[harmonic transition-state theory on r2SCAN+rVV10//rev-vdW-DF2] the reaction Ru(C6H6)(chd)* + O* → Ru(cyclo[CH2CHCHCHCHCH])(C6H6)* + OH* on Ru(10-15) precovered with 5.9 O per nm², 1.69 nm² cell, chd: 1,3-cyclohexadiene (remark: the same calculation in rev-vdW-DF2 missed its lab check on clean surfaces' barriers; the layer rearranges into a higher form than its reference, and a lower one may exist; an adsorbate's ring lies on the surface, and has nearly left its metal; the barrier may be far too high, as the path may not begin at the reactant's lowest pose; the search may have missed a lower arrangement of the layer; may be too fast, as any rise to the separated fragments isn't counted): lg(kf/s⁻¹) at 200 °C, site-normalised, unit coverages = -4.3, lg(kf/s⁻¹) at 300 °C, site-normalised, unit coverages = -1.2, lg(kf/s⁻¹) at 400 °C, site-normalised, unit coverages = 0.9
[harmonic transition-state theory on optB88-vdW//rev-vdW-DF2] conversion of surface-bound O₂ to 2 O adatoms on the Rh(211) facet with an EtCp surface density of 1.7 per nm², slab cell with a surface area of 1.78 nm² (remark: the same calculation in rev-vdW-DF2 missed its lab check on clean surfaces' barriers; it may split as it lands): log₁₀ of the forward rate constant kf (s⁻¹) at 200 °C = 11.8, log₁₀ of the forward rate constant kf (s⁻¹) at 300 °C = 12.0, log₁₀ of the forward rate constant kf (s⁻¹) at 400 °C = 12.2
[harmonic transition-state theory on RPBE//rev-vdW-DF2] decomposition of adsorbed cyclo[C(CO)CHCHCHCH] to adsorbed cyclo[CCHCHCHCH] and adsorbed CO on Ir(100): log₁₀ of the forward rate constant kf (s⁻¹) at 200 °C = 6.9, log₁₀ of the forward rate constant kf (s⁻¹) at 300 °C = 8.1, log₁₀ of the forward rate constant kf (s⁻¹) at 400 °C = 8.9, common logarithm of the rate constant of the back reaction in s⁻¹ per site, at 300 °C and unit coverages = 1.6, reactive sticking coefficient at 300 °C (log10) = 0.0